DFT results

MnPdF4 (Pmn21)
functional: r2SCAN+U fit to orders
magnon speed by the fit to orders: 9.2 km/s
mean-field Néel temperature by the fit to orders: 339 K